DFT results

EAM (force field) predicts that monoclinic Ni-Pd-Ag compound Ni$_3$PdAg (C2/c, #15) has a volume per atom of 13.4 A^3/atom.
DFT-r2SCAN gives orthorhombic calcium germanide (CaGe) (Cmcm, #63) a N(E) within ~0.2 eV of E$_F$ of 0.365 states/eV per atom.